Calculations on Cu on Zn's site next to S on O's site in wurtzite ZnO [P63mc] (charge +2, C1 symmetry) with r2SCAN yield a d(S–O) at the defect of 1.664 Å and a net integrated spin magnetization of 1 μ_B.